Relaxed structures from a DFT study of CO adsorbed on Al-terminated D023-ZrAl3(110)

They can include metastable forms and reference structures, such as a clean host or a free molecule. Learned potentials proposed many of the starting structures, and made any amorphous part.

A slab (Al66COZr18), relaxed in rev-vdW-DF2 with the first 48 atoms held:
86
Lattice="12.1265 0 0 -0.2084 12.1247 0 0 0 25" pbc="T T F"
Al 6.063 0 6
Al 0.993 1.01 6
Al 8.05 2.021 6
Al 2.979 3.031 6
Al 10.036 4.042 6
Al 4.966 5.052 6
Al -0.104 6.062 6
Al 6.952 7.073 6
Al 1.882 8.083 6
Al 8.938 9.094 6
Al 3.869 10.104 6
Al 10.925 11.114 6
Al 3.529 0.505 7.417
Zr 10.662 1.439 7.417
Zr 5.437 2.602 7.417
Al 0.444 3.537 7.417
Al 7.502 4.546 7.417
Zr 2.508 5.481 7.417
Zr 9.41 6.644 7.417
Al 4.416 7.579 7.417
Al 11.474 8.588 7.417
Zr 6.481 9.523 7.417
Zr 1.256 10.685 7.417
Al 8.389 11.62 7.417
Al 6.063 0 8.834
Al 0.993 1.01 8.834
Al 8.05 2.021 8.834
Al 2.979 3.031 8.834
Al 10.036 4.042 8.834
Al 4.966 5.052 8.834
Al -0.104 6.062 8.834
Al 6.952 7.073 8.834
Al 1.882 8.083 8.834
Al 8.938 9.094 8.834
Al 3.869 10.104 8.834
Al 10.925 11.114 8.834
Zr 3.451 0.581 10.25
Al 10.584 1.516 10.25
Al 5.515 2.525 10.25
Zr 0.522 3.46 10.25
Zr 7.423 4.623 10.25
Al 2.43 5.558 10.25
Al 9.488 6.567 10.25
Zr 4.495 7.502 10.25
Zr 11.396 8.665 10.25
Al 6.403 9.599 10.25
Al 1.334 10.608 10.25
Zr 8.467 11.543 10.25
Al 6.071 0.004 11.572
Al 8.046 2.014 11.572
Al 10.032 4.041 11.59
Al -0.103 6.065 11.59
Al 1.879 8.082 11.59
Al 3.869 10.108 11.59
Al 1.007 1.024 11.722
Al 2.967 3.016 11.729
Al 4.981 5.065 11.728
Al 6.939 7.059 11.722
Al 8.955 9.105 11.721
Al 10.914 11.098 11.72
Zr 10.653 1.445 13.048
Zr 6.476 9.532 13.048
Zr 2.513 5.477 13.073
Zr 9.428 6.639 13.052
Zr 1.262 10.667 13.052
Zr 5.444 2.598 13.184
Al 0.465 3.488 13.347
Al 4.465 7.56 13.345
Al 3.44 0.551 13.385
Al 7.456 4.635 13.381
Al 11.415 8.646 13.407
Al 8.457 11.553 13.445
Al 8.107 2.02 14.209
Al -0.099 6.065 14.25
Al 1.88 8.079 14.25
Al 5.856 12.068 14.21
Al 10.042 4.048 14.25
Al 3.862 10.098 14.25
Al 2.867 3.04 14.542
Al 4.955 5.167 14.542
Al 8.949 9.09 14.547
Al 10.929 11.104 14.547
Al 0.991 1.026 14.552
Al 6.937 7.075 14.552
C 5.504 2.581 15.394
O 5.547 2.558 16.569

A slab (Al66COZr18), relaxed in rev-vdW-DF2 with the first 48 atoms held:
86
Lattice="12.1265 0 0 -0.2084 12.1247 0 0 0 25" pbc="T T F"
Al 6.063 0 6
Al 0.993 1.01 6
Al 8.05 2.021 6
Al 2.979 3.031 6
Al 10.036 4.042 6
Al 4.966 5.052 6
Al -0.104 6.062 6
Al 6.952 7.073 6
Al 1.882 8.083 6
Al 8.938 9.094 6
Al 3.869 10.104 6
Al 10.925 11.114 6
Al 3.529 0.505 7.417
Zr 10.662 1.439 7.417
Zr 5.437 2.602 7.417
Al 0.444 3.537 7.417
Al 7.502 4.546 7.417
Zr 2.508 5.481 7.417
Zr 9.41 6.644 7.417
Al 4.416 7.579 7.417
Al 11.474 8.588 7.417
Zr 6.481 9.523 7.417
Zr 1.256 10.685 7.417
Al 8.389 11.62 7.417
Al 6.063 0 8.834
Al 0.993 1.01 8.834
Al 8.05 2.021 8.834
Al 2.979 3.031 8.834
Al 10.036 4.042 8.834
Al 4.966 5.052 8.834
Al -0.104 6.062 8.834
Al 6.952 7.073 8.834
Al 1.882 8.083 8.834
Al 8.938 9.094 8.834
Al 3.869 10.104 8.834
Al 10.925 11.114 8.834
Zr 3.451 0.581 10.25
Al 10.584 1.516 10.25
Al 5.515 2.525 10.25
Zr 0.522 3.46 10.25
Zr 7.423 4.623 10.25
Al 2.43 5.558 10.25
Al 9.488 6.567 10.25
Zr 4.495 7.502 10.25
Zr 11.396 8.665 10.25
Al 6.403 9.599 10.25
Al 1.334 10.608 10.25
Zr 8.467 11.543 10.25
Al 6.063 -0.001 11.584
Al 8.051 2.016 11.588
Al 10.036 4.042 11.585
Al -0.105 6.062 11.584
Al 1.877 8.085 11.588
Al 3.869 10.104 11.585
Al 1.007 1.025 11.724
Al 2.963 3.014 11.72
Al 4.969 5.055 11.702
Al 6.947 7.067 11.688
Al 8.953 9.108 11.722
Al 10.914 11.103 11.719
Zr 10.653 1.451 13.048
Zr 5.446 2.586 13.045
Zr 2.492 5.489 13.044
Zr 1.268 10.677 13.048
Zr 9.414 6.639 13.053
Zr 6.476 9.526 13.054
Al 3.467 0.563 13.416
Al 0.503 3.476 13.416
Al 7.43 4.614 13.431
Al 4.485 7.508 13.432
Al 11.413 8.65 13.412
Al 8.452 11.56 13.412
Al 8.052 2.014 14.238
Al 10.029 4.038 14.239
Al 12.013 6.064 14.235
Al 1.875 8.085 14.238
Al 3.865 10.097 14.239
Al 5.857 12.115 14.235
Al 1.004 1.022 14.542
Al 2.962 3.014 14.544
Al 4.936 5.021 14.498
Al 8.956 9.112 14.537
Al 10.922 11.111 14.53
Al 6.98 7.101 14.582
C 6.755 6.845 16.533
O 6.606 6.671 17.663

A slab (Al66COZr18), relaxed in rev-vdW-DF2 with the first 48 atoms held:
86
Lattice="12.1265 0 0 -0.2084 12.1247 0 0 0 25" pbc="T T F"
Al 6.063 0 6
Al 0.993 1.01 6
Al 8.05 2.021 6
Al 2.979 3.031 6
Al 10.036 4.042 6
Al 4.966 5.052 6
Al -0.104 6.062 6
Al 6.952 7.073 6
Al 1.882 8.083 6
Al 8.938 9.094 6
Al 3.869 10.104 6
Al 10.925 11.114 6
Al 3.529 0.505 7.417
Zr 10.662 1.439 7.417
Zr 5.437 2.602 7.417
Al 0.444 3.537 7.417
Al 7.502 4.546 7.417
Zr 2.508 5.481 7.417
Zr 9.41 6.644 7.417
Al 4.416 7.579 7.417
Al 11.474 8.588 7.417
Zr 6.481 9.523 7.417
Zr 1.256 10.685 7.417
Al 8.389 11.62 7.417
Al 6.063 0 8.834
Al 0.993 1.01 8.834
Al 8.05 2.021 8.834
Al 2.979 3.031 8.834
Al 10.036 4.042 8.834
Al 4.966 5.052 8.834
Al -0.104 6.062 8.834
Al 6.952 7.073 8.834
Al 1.882 8.083 8.834
Al 8.938 9.094 8.834
Al 3.869 10.104 8.834
Al 10.925 11.114 8.834
Zr 3.451 0.581 10.25
Al 10.584 1.516 10.25
Al 5.515 2.525 10.25
Zr 0.522 3.46 10.25
Zr 7.423 4.623 10.25
Al 2.43 5.558 10.25
Al 9.488 6.567 10.25
Zr 4.495 7.502 10.25
Zr 11.396 8.665 10.25
Al 6.403 9.599 10.25
Al 1.334 10.608 10.25
Zr 8.467 11.543 10.25
Al 8.044 2.01 11.585
Al 10.04 4.039 11.634
Al -0.101 6.058 11.633
Al 1.893 8.089 11.584
Al 3.886 10.104 11.587
Al 5.854 12.107 11.587
Al 0.992 1.043 11.723
Al 2.947 3.032 11.723
Al 4.963 5.059 11.72
Al 6.929 7.041 11.728
Al 8.97 9.117 11.728
Al 10.918 11.117 11.72
Zr 5.408 2.561 13.032
Zr 9.438 6.616 13.013
Zr 1.297 10.715 13.032
Zr 10.631 1.469 13.08
Zr 2.479 5.511 13.08
Zr 6.539 9.466 13.126
Al 7.396 4.551 13.286
Al 11.468 8.693 13.286
Al 0.424 3.557 13.42
Al 4.484 7.499 13.413
Al 8.47 11.554 13.413
Al 3.457 0.575 13.451
Al 7.982 1.999 14.245
Al 1.903 8.151 14.245
Al 3.899 10.104 14.243
Al 5.856 12.094 14.243
Al 9.891 4.005 14.431
Al -0.069 6.207 14.431
Al 0.986 1.053 14.543
Al 2.937 3.037 14.543
Al 4.985 5.031 14.533
Al 10.947 11.096 14.533
Al 7.033 6.969 14.611
Al 9.044 9.015 14.611
C 10.198 5.869 15.081
O 9.213 6.838 15.284

A slab (Al66COZr18), relaxed in rev-vdW-DF2 with the first 48 atoms held:
86
Lattice="12.1265 0 0 -0.2084 12.1247 0 0 0 25" pbc="T T F"
Al 6.063 0 6
Al 0.993 1.01 6
Al 8.05 2.021 6
Al 2.979 3.031 6
Al 10.036 4.042 6
Al 4.966 5.052 6
Al -0.104 6.062 6
Al 6.952 7.073 6
Al 1.882 8.083 6
Al 8.938 9.094 6
Al 3.869 10.104 6
Al 10.925 11.114 6
Al 3.529 0.505 7.417
Zr 10.662 1.439 7.417
Zr 5.437 2.602 7.417
Al 0.444 3.537 7.417
Al 7.502 4.546 7.417
Zr 2.508 5.481 7.417
Zr 9.41 6.644 7.417
Al 4.416 7.579 7.417
Al 11.474 8.588 7.417
Zr 6.481 9.523 7.417
Zr 1.256 10.685 7.417
Al 8.389 11.62 7.417
Al 6.063 0 8.834
Al 0.993 1.01 8.834
Al 8.05 2.021 8.834
Al 2.979 3.031 8.834
Al 10.036 4.042 8.834
Al 4.966 5.052 8.834
Al -0.104 6.062 8.834
Al 6.952 7.073 8.834
Al 1.882 8.083 8.834
Al 8.938 9.094 8.834
Al 3.869 10.104 8.834
Al 10.925 11.114 8.834
Zr 3.451 0.581 10.25
Al 10.584 1.516 10.25
Al 5.515 2.525 10.25
Zr 0.522 3.46 10.25
Zr 7.423 4.623 10.25
Al 2.43 5.558 10.25
Al 9.488 6.567 10.25
Zr 4.495 7.502 10.25
Zr 11.396 8.665 10.25
Al 6.403 9.599 10.25
Al 1.334 10.608 10.25
Zr 8.467 11.543 10.25
Al 8.042 2.019 11.571
Al 10.04 4.039 11.625
Al -0.1 6.059 11.571
Al 1.892 8.079 11.585
Al 3.877 10.106 11.587
Al 5.855 12.117 11.587
Al 0.999 1.022 11.725
Al 2.966 3.012 11.722
Al 4.975 5.056 11.71
Al 6.917 7.054 11.734
Al 8.958 9.119 11.719
Al 10.907 11.107 11.729
Zr 5.435 2.57 13.047
Zr 1.276 10.671 13.048
Zr 10.622 1.484 13.076
Zr 2.521 5.483 13.052
Zr 9.388 6.601 13.1
Zr 6.506 9.49 13.087
Al 7.443 4.495 13.165
Al 3.459 0.557 13.415
Al 0.52 3.494 13.447
Al 4.485 7.491 13.379
Al 11.397 8.677 13.439
Al 8.443 11.572 13.366
Al 8.015 1.95 14.243
Al -0.048 6.079 14.21
Al 1.887 8.081 14.236
Al 3.878 10.085 14.244
Al 5.842 12.093 14.241
Al 10.104 3.992 14.469
Al 8.927 9.181 14.548
Al 10.923 11.143 14.542
Al 0.988 1.014 14.551
Al 2.989 3.02 14.551
Al 5.033 5.051 14.555
Al 6.962 7.009 14.672
C 8.757 5.61 14.881
O 8.956 4.784 15.85
